Simulation summary

With r2SCAN, we obtain for SrCu3In3 (No. 59) a real part of the relative permittivity at 633 nm of -12 and an imaginary part of the relative permittivity at 633 nm of 13. With r2SCAN+U, we obtain for Li2Ag3PuO6 (C2/m) an average volume per atom of 12.8 A^3/atom. Calculations on LaInGe (No. 63) with r2SCAN yield a lanthanum 5d density of states at the Fermi energy per eV per lanthanum atom of 0.35, a lanthanum 4f density of states at the Fermi energy per eV per lanthanum atom of 0.088, an indium 5s density of states at the Fermi energy per eV per indium atom of 0.059, an indium 5p density of states at the Fermi energy per eV per indium atom of 0.11, a germanium 4s density of states at the Fermi energy per eV per germanium atom of 0.020 and a germanium 4p density of states at the Fermi energy per eV per germanium atom of 0.40. Calculations on La3Pt8Al (R3m) with r2SCAN yield a reflectance at 450 nm of 52 %, a reflectance at 550 nm of 53 %, a reflectance at 633 nm of 51 % and a reflectance at 650 nm of 51 %. Calculations on RbCaBiBr6 (P312) with r2SCAN+rVV10 yield a zz component of the Rb electric-field-gradient tensor in its principal axis system of -0.128 ×10²¹ V/m², a η of the EFG at Rb of 0.00, an absolute value of the nuclear quadrupole coupling constant of rubidium of 0.413 MHz, a highest NQR transition frequency for Rb of 0.207 MHz, a zz component of the Ca electric-field-gradient tensor in its principal axis system of 0.068 ×10²¹ V/m² and a η of the EFG at Ca of 0.00. Calculations on KScGeS4 (No. 11) with r2SCAN+rVV10 yield an electron effective mass m* of 1.10 m_e. With r2SCAN, we obtain for Hf3Co2Ir (No. 65) an average interband ε₂ between 800 and 2500 nm of 23. With r2SCAN+U, we obtain for LiZnNiF6 (No. 102) a calculated minimum vertical gap between the valence and conduction bands of 0.88 eV. With r2SCAN, we obtain for LaAgGa (No. 187) a DOS(EF) of 0.43 per eV per atom. With r2SCAN, we obtain for InMo4Se8 (No. 216) a total magnetic moment per atom of 0.08 μB/atom. Calculations on Cs3GeF7 (No. 127) with r2SCAN yield a mh (∥ ab) of 2.1 m_e. With r2SCAN+U+rVV10, we obtain for RbMnSbCl6 (No. 149) a size of the spin moment per manganese atom with spin-orbit interaction included of 4.50 μB. With r2SCAN, we obtain for Ba3LuB9O18 (No. 176) a calculated minimum vertical gap between the valence and conduction bands of 6.28 eV. With r2SCAN, we obtain for MnNi5Zn4 (No. 123) a manganese site moment of 3.66 μB. Calculations on MnFe3 (No. 225) with r2SCAN yield a ΔHf of 0.12 eV atom⁻¹. Calculations on Nd3Cu4Ge4 (Immm) with r2SCAN yield a reflectance dip wavelength of 610 nm and a R at the reflectance dip of 44 %. Calculations on Tl2CrTi2S6 (P-1) with r2SCAN shifted to the HSE06 gap yield a long-wavelength limit of the optical refractive index n∞ of 3.08, an electronic dielectric constant of 9.49, an index of refraction n for 589 nm light of 2.92, a Δn (long-wavelength limit) of 0.335, a birefringence Δn at 589 nm of 1.580 and a direct absorption onset at α = 1 μm⁻¹ of 1.16 eV. With r2SCAN+rVV10, we obtain for NaH3 (No. 12) a zz component of the Na electric-field-gradient tensor in its principal axis system of 2.54 ×10²¹ V/m², a η of the EFG at Na of 0.03, an absolute value of the nuclear quadrupole coupling constant of sodium of 6.38 MHz and a highest NQR transition frequency for Na of 3.19 MHz. Calculations on TiPtZn2 (No. 216) with r2SCAN yield a DOS(EF) of 0.38 per eV per atom. With r2SCAN+rVV10, we obtain for K2CaCeTe4 (P2/m) a K 3p PDOS per atom integrated over occupied states of 6.0, an occupied K 3p band center relative to the valence band maximum of -13.41 eV, a Ce 5d PDOS per atom integrated over occupied states of 2.1, a Ce 4f PDOS per atom integrated over occupied states of 1.1, an occupied Ce 4f band center relative to the valence band maximum of -0.58 eV and a Te 5s PDOS per atom integrated over occupied states of 1.8. Calculations on Y3CSe (No. 15) with r2SCAN yield a zz component of the Se electric-field-gradient tensor in its principal axis system of 1.49 ×10²¹ V/m² and a η of the EFG at Se of 0.32. With r2SCAN, we obtain for Sr12Ag6Al (Im-3) a real part of the relative permittivity at 633 nm of -6.3 and an imaginary part of the relative permittivity at 633 nm of 11. With r2SCAN, we obtain for Rb2Al2SnSi (P4mm) a DOS at EF with SOC of 0.14 per eV per atom. Calculations on Ti5Zn3 (P4/mmm) with r2SCAN yield a saturation magnetization of 0.062 T and a spin polarization of the density of states at the Fermi level of -15 %.